{"formula": "C14H26Cl4Hg2N2O4P2S2", "sg": "P-1", "xc": "r2SCAN+rVV10", "conduction-band effective mass [mₑ]": 2.10}
{"formula": "CrZn2Cs2Te4", "sg": "C2/m", "xc": "r2SCAN+rVV10", "conduction-band effective mass [mₑ]": 1.90}